{"compound": "Hf2ZrTiS8", "space_group": "Pm, No. 6", "method": "rev-vdW-DF2", "hole effective mass (harmonic mean over directions) [mₑ]": 0.644}
{"compound": "PdCuZnAl", "system": "(110) film, t ≈ 11 Å, outermost Al atoms replaced with In", "method": "LDA", "density of states within about 0.2 eV of the Fermi energy [states/eV per atom]": 0.325}